{"formula": "monoclinic HfO2", "sg": "P21/c", "case": "S on O's site next to interstitial F, charge -1, on the O site with 3 Hf at 2.04 to 2.14 Å", "xc": "r²SCAN", "net atomic charge from Bader analysis for one Hf atom 2.0 Å from the center of the defect [e]": 2.57, "net atomic charge from Bader analysis for one Hf atom 2.1 Å from the center of the defect [e]": 2.63, "net atomic charge from Bader analysis for one O atom 2.4 Å from the center of the defect [e]": -1.35, "net atomic charge from Bader analysis for one Hf atom 2.5 Å from the center of the defect [e]": 2.55, "average Bader charge of 2 O atoms 2.7 Å from the defect center [e]": -1.29, "net atomic charge from Bader analysis for one O atom 3.0 Å from the center of the defect [e]": -1.26}
{"formula": "am-SiO2 with a surface OH concentration of 4.1 per nm²", "case": "C atom (in C6H16N, which has no bond to the surface; bonded to 3 H and C; one of 3 alike) of reacted NEt3 (turned into C6H16N (with H from the slab, with no bond to the surface)), surface coverage 0.69 nm⁻²", "xc": "r2SCAN ΔSCF on r2SCAN+rVV10 geometries", "remark": "not checked against measurements; one small patch, and a learned potential made the glass; the surface is metastable, as it has a lower form; other products may be lower", "core-level C 1s binding-energy shift (relative to C bonded to 3 H and C in gaseous NEt3) [eV]": 0.49, "initial-state part of the C 1s shift (relative to C bonded to 3 H and C in gaseous NEt3) [eV]": 1.09, "final-state (screening) part of the C 1s shift (relative to C bonded to 3 H and C in gaseous NEt3) [eV]": -0.60}
{"formula": "amorphous Ga-Zn oxide (Ga:Zn = 1:1)", "case": "Ga atom (bonded to 4 O; 2.90 Å from the defect) at interstitial H (charge +1; as a hydroxyl; nearest metals Ga at 2.4 Å, Ga at 2.4 Å, Ga at 2.9 Å, Ga at 3.1 Å and Ga at 3.7 Å)", "xc": "HSE06 on r2SCAN geometries", "remark": "such values missed their lab check; a learned potential made the glass", "nuclear quadrupole coupling constant C_Q of ⁷¹Ga [MHz]": -18.0}
{"formula": "elementary step H2* → 2H* on Ru(0001) in the presence of 9.8 CO* per nm²", "case": "in-plane cell area 1.02 nm²", "xc": "r2SCAN+rVV10//rev-vdW-DF2", "remark": "the same calculation in rev-vdW-DF2 missed its lab check on clean surfaces' barriers", "E_a from the adsorbed reactant [eV]": 0.06, "activation energy of the reverse reaction from the separately adsorbed products [eV]": 0.72, "E_TS − E(gas-phase reactant) [eV]": -0.43, "TS energy shift, covered minus clean surface, gas-referenced [eV]": 0.24}